substrate-free HfO$_{2}$ film with a thickness of 6 cation layers, cut parallel to the (010) plane of the polar Pca21 crystal, polar along c, 2×1 lateral cell, bare faces, 2 La for Hf with 1 O vacancy per 53 Å², dopants in the innermost layers
functional: PBEsol on r2SCAN+rVV10 geometries
remark: not checked against measurements; includes the doped film's leaving its phase; its sign can depend on which middle layer the dopants took
doping-induced change in the vacuum-level step (face with the higher undoped vacuum level minus face with the lower): -1.57 eV

bare m-ZrO$_{2}$(001) surface, etch step CH3Cl(g) → CH3 (on 1 O) + Cl (on 2 Zr) (CH3Cl breaking its C-Cl bond), surface unit cell of 1.07 nm²
functional: rev-vdW-DF2//r2SCAN+rVV10
remark: not checked against measurements; the surface is metastable, as it has a lower form
reactant adsorption energy before reaction (negative means binding): -0.73 eV
reaction energy ΔE$_{r}$ from the isolated reactants to the product: -1.73 eV

aminated (001) surface of monoclinic HfO$_{2}$ with 3.8 bridging NH$_{2}$ and 3.8 bridging OH groups per nm², surface Hf atom (bonded to 5 O and N, and to O of the adsorbate; 1.2 Å below the adsorbate-free surface's top heavy atom; one of 2 alike) beside reacted HCOOH (split into CHO2 (on Hf) and H (on N)), surface concentration Γ = 0.95 nm⁻²
functional: r2SCAN+rVV10
remark: the surface is metastable, as it has a lower form; other products may be lower
shortest Hf–O bond length: 2.01 Å
longest Hf-O bond distance: 2.22 Å
bond length d(Hf-N): 2.22 Å
r(Hf_surf–O_ads): 2.35 Å

4H-SiC (space group P63mc), Pd on Si's site, 4H polytype, charge 0, spin 1, on the hexagonal site of Si, about Cs symmetry, nucleus: Pd with 4 C at 2.03 to 2.10 Å, part of the defect and with the most spin
functional: DD-PBE0 on HSE06 geometries
remark: transition-metal guests' couplings missed their lab check; the ground state is unsure; the orbital term is left out, and may be large
axial term (A∥ − a)/2 of the hyperfine interaction with the palladium-105 nucleus: 13.2 MHz

alpha-aluminium oxide, complex formed by Ge on the Al site and La on the Al site (Ge$_{Al}$–La$_{Al}$), charge 0, spin 1/2, about C1 symmetry, nucleus: O with 2 Al at 1.81 to 1.94 Å, 1 Ge at 1.98 Å and 1 La at 2.15 Å, 1.98 Å from the atom with the most spin
functional: HSE06
remark: this charge is never the stable one
Fermi contact hyperfine coupling a$_{iso}$ of ¹⁷O: -38.5 MHz
anisotropic ¹⁷O hyperfine coupling constant b (A∥ = a + 2b): -10.7 MHz
¹⁷O quadrupole coupling constant: 4.45 MHz
electric field gradient asymmetry parameter: 0.10
∫(ρ↑ − ρ↓) dV over the atom's Voronoi cell: 0.063 electrons
N$_{s}$↑ − N$_{s}$↓ in the atom's PAW sphere: 0.004 electrons

the reaction HfCl4(g) + 3/2 (CH3)3CNH2(g) → HfN(s) + CH3C(CH2)CH3(g) + 1/2 CH3C(CH3)NH(g) + 1/4 C2H4(g) + 4 HCl(g)
functional: rev-vdW-DF2
remark: this method missed its lab check, putting depositions too far uphill
reaction energy (electronic): 4.25 eV
ΔG$_{rxn}$ (200 °C, each gas at 1 bar): 1.60 eV
ΔG$_{rxn}$ (300 °C, each gas at 1 bar): 1.16 eV
ΔG$_{rxn}$ (400 °C, each gas at 1 bar): 0.71 eV

layered hexagonal (held flat) GaN with Zn on 16.7% of the cation sites and Sn on 16.7% of the cation sites, stress-free, one quasi-random Ga32Zn8Sn8N48 cell
functional: r2SCAN+rVV10
volume per cation: 23.53 Å^3
lattice constant ratio (c/a): 1.419

gaseous ZnH(OSiMe3), name: hydrido(trimethylsiloxo)zinc
functional: G0W0@ωB97X-D3(BJ)//ωB97X-D3(BJ)
remark: not checked against measurements
IE of occupied level 2, numbered from the top with degenerate levels merged: 11.8 eV
IE of occupied level 3, numbered from the top with degenerate levels merged: 11.9 eV
IE of occupied level 4, numbered from the top with degenerate levels merged: 12.0 eV
IE of occupied level 5, numbered from the top with degenerate levels merged: 13.0 eV
IE of occupied level 6, numbered from the top with degenerate levels merged: 13.4 eV
IE of occupied level 7, numbered from the top with degenerate levels merged: 13.8 eV

C on Si's site with added H near the interface of nitrided SiO2 on 4H-SiC(11-20), depth 6.8 Å in 4H-SiC, interface 1
functional: r2SCAN
remark: one site in one model; the passivant doesn't stay bonded at the defect; not checked against measurements
passivation energy (negative if exothermic) relative to molecular H$_{2}$, for E$_{F}$ at the 4H-SiC mid-gap: 0.64 eV

interstitial O near the interface of amorphous HfO2 on amorphous In2O3, 3.1 Å into the amorphous HfO2 from interface 1, bonded to 3 Hf at charge 0, bonded to 3 Hf at charge -2, Fermi level at the VBM of amorphous In2O3, against O2 molecules
functional: HISS
remark: one site in one model; not converged with the cell's size; its depth differs with its charge; not checked against measurements
formation energy (q = -1): 2.29 eV

GaF$_{3}$ (01-12) with one GaF$_{3}$ unit added, reaction Ga* + 3 F* + Si(CH3)3(OCH3)(g) → GaF2(OCH3)(g) + SiF(CH3)3(g) at the added Ga atom (originally bonded to 6 F), surface unit cell of 2.01 nm²
functional: ωB97M-V//r2SCAN+rVV10
remark: r2SCAN+rVV10 missed its lab check on which materials etch
overall reaction energy per atom removed: 2.49 eV

gaseous Sb(OH)(OiPr)2, name: hydroxodiisopropoxoantimony
functional: ωB97M-V without VV10//ωB97X-D3(BJ)
dipole moment: 1.84 D

splitting of the Hf–N bond of HfF$_{3}$-NHHf(OH)$_{3}$ (a molecular model of the oxidised surface of hafnium nitride) on reaction with HF in water, explicit solvation by 3 further H2O, 1 mol dm⁻³ etchant, mechanism in which the metal first coordinates the new ligand
functional: PBE0-D3(BJ)/SMD//B3LYP-D4
remark: this method missed its lab check; the metal has fewer neighbors than in many solids, so may react far more easily than its film; the metal may hold too few waters; ωB97M-V's barriers on metals are below measured ones; forms with a further bridge, which can be much lower, were left out
Gibbs free energy barrier at 25 °C (largest rise from the reactants or any preceding minimum): 63.9 kJ/mol
log10 of the pseudo-first-order Eyring rate constant per bond in s⁻¹ at 25 °C and 1 mol/L etchant: 1.6

gaseous SiH(NHtBu), name: (tert-butylamido)hydridosilicon
functional: G0W0@ωB97X-D3(BJ)//ωB97X-D3(BJ)
IE of occupied level 7, numbered from the top with degenerate levels merged: 15.1 eV
IE of occupied level 8, numbered from the top with degenerate levels merged: 15.5 eV
IE of occupied level 9, numbered from the top with degenerate levels merged: 16.3 eV
IE of occupied level 10, numbered from the top with degenerate levels merged: 17.1 eV
IE of occupied level 11, numbered from the top with degenerate levels merged: 18.9 eV

amorphous ternary oxide containing indium and zinc in a mole ratio of 1 to 2, O atom (bonded to 4 In; 3.38 Å from the defect) at interstitial H (charge -1; as a hydroxyl; nearest metals In at 2.4 Å, Zn at 2.5 Å, Zn at 2.5 Å, In at 2.6 Å and Zn at 3.4 Å)
functional: HSE06 on r2SCAN geometries
remark: such values missed their lab check; a learned potential made the glass; it may ionize in a larger cell; metals trap two of the electrons, and in HSE06 such forms are almost never as stable as charge +1
¹⁷O quadrupolar coupling constant C_Q: 1.90 MHz

Rh(cyclo-CCHCHCHCH)(CH$_{2}$CHCHCH$_{2}$)* → Rh(CH$_{2}$CHCHCH$_{2}$)* + cyclo-CCHCHCHCH* on Rh(100)
functional: RPBE//rev-vdW-DF2
remark: this method puts whole depositions too far uphill; an adsorbate's ring lies on the surface, and has nearly left its metal
reaction energy with each species adsorbed separately: 0.62 eV

Al-doped ZnTe (F-43m, 5.6×10²⁰ cm⁻³, 3.12% of Zn sites substituted), periodic impurity array (q = 0), undoped r2SCAN+rVV10 latt. params., w/o SOC
functional: LAK on r2SCAN geometries
remark: not checked against measurements
Fermi energy measured from the bottom of the conduction band for rigid filling of the undoped host bands with as many electrons: 0.483 eV
density of states at the Fermi energy for a rigid-band model of the pristine host with equal electron density: 4.2e+21 per eV per cm³

3-atom niobium cluster supported on bare β-Si$_{3}$N$_{4}$(0001), lowest-lying isomer found, unreacted with the support
functional: rev-vdW-DF2
remark: the same calculation in r2SCAN+rVV10 missed its lab check; a much lower form may have been missed; the program warned about an electronic state; the surface is metastable, as it has a lower form
average binding energy per atom of the supported cluster, free-atom reference (positive = bound): 7.05 eV

ZnO (zinc(II) oxide), complex formed by In on the Zn site and a vacant Zn site (In$_{Zn}$–Va$_{Zn}$), net spin moment: 1 μB for charge 0, 0 μB for charge -1
functional: r2SCAN
remark: such values missed their lab check
luminescence band width at 0 K for capture of an electron by the defect with charge 0: 0.31 eV

rutile stannic oxide, Mg on the Sn site (Mg$_{Sn}$), net spin moment: 2 μB for charge 0, 1 μB for charge -1
functional: HISS
remark: such barriers missed their lab check, and real ones can be far lower
classical barrier for electron capture at charge state 0 (configuration-coordinate diagram): 0.16 eV
nonradiative electron capture barrier in the Marcus approximation, charge state 0 before capture: 0.17 eV
Marcus barrier for valence-band hole capture by the -1 charge state: 0.01 eV

amorphous Ga$_{2}$O$_{3}$, Ga atom (bonded to 4 O; 3.64 Å from the defect) at an O vacancy (charge 0; the missing O was bonded to 2 Ga; nearest metals Ga at 1.4 Å, Ga at 1.6 Å, Ga at 2.7 Å, Ga at 3.6 Å and Ga at 3.6 Å)
functional: LAK on r2SCAN geometries
remark: such values missed their lab check; a learned potential made the glass
⁷¹Ga quadrupole coupling constant (C_Q): 20.5 MHz

supported Re_6 cluster on bare GaN(10-10), lowest-lying isomer found, unreacted with the support
functional: rev-vdW-DF2
remark: the same calculation in r2SCAN+rVV10 missed its lab check; a larger cell may hold a lower, longer shape; rests on an intact structure that is metastable against reacting with the surface; the flat form isn't level
E$_{b}$/n relative to isolated adatoms (positive = attractive): 2.08 eV
detachment energy of one atom to an isolated adatom: 3.55 eV
formation energy per atom relative to the bulk metal: 2.32 eV
average binding energy per atom of the supported cluster, free-atom reference (positive = bound): 5.76 eV
energy to split into supported clusters of 4 and 2 atoms: 3.83 eV
energy to split into supported clusters of 3 and 3 atoms: 4.82 eV

Si(100)-(2×1) surface with every surface dimer terminated by one Cl per atom, etch step (*O)(*Si)(*SiCl)SiCl + Cl(g) → Si-Cl-Si, with the radical bridging the two atoms whose bond has parted (Cl• breaking the Si-Si dimer bond; O inserted in one of its back bonds), surface unit cell of 1.18 nm²
functional: r2SCAN+rVV10
remark: not checked against measurements; the product isn't quite the equation's; without the halogen atom's spin-orbit coupling
reaction energy relative to the separated reactants, at the most favorable site found: -1.99 eV

AlN(10-10), with one NH2 on each top Al and one H on each top N, recoil ejection of NH from the surface, kick along the outward normal to the group NH as a whole, which has 3 N-Al bonds to the surface and whose N lies 2.61 Å below the highest atom, 0.93 nm² cell at 0 K
functional: r2SCAN molecular dynamics
remark: not checked against measurements; the threshold for a recoil of one of its atoms alone could be quite different
minimum recoil energy for ejection: 11.1 eV
E$_{th}$(recoil)/E$_{removal}$(frozen atoms): 1.40